Computed values

* LiGaGeO4 [R-3], evaluated at temperature T = 600 K: DFT (r2SCAN) upper cut-off frequency enclosing 50% of the integrated spectral thermal conductivity κ(ω) for 100 nm grains 55 cm-1, upper cut-off frequency enclosing 90% of the integrated spectral thermal conductivity κ(ω) for 100 nm grains 170 cm-1
* Fe4CoB2P [I4/mcm]: DFT (r2SCAN) percent change in lattice parameter a per 1% change in volume 0.32, axial strain εc (%) at a volume strain of 1% 0.36
* Sr3Te4O11 [P-1]: DFT (r2SCAN) E_form -1.96 eV atom⁻¹
* Pt5GaP [P4/mmm]: r2SCAN with spin–orbit coupling (remark: The undoped crystal's own electrons and holes change the coefficient by 10 μV/K or more up to 10²⁰ per cm³ at 300 K, up to 10²¹ at 600 K and up to 10²¹ at 900 K, and the second set's often at heavier doping and lower temperature too. Those values, of which some even have their sign reversed, hang on the overlap, and on giving electrons and holes the same relaxation time. r2SCAN can close a real gap. HSE06 gives these bands no gap) S (undoped, 300 K) 0 uV/K, S (undoped, 600 K) 0 uV/K, S (undoped, 900 K) -3 uV/K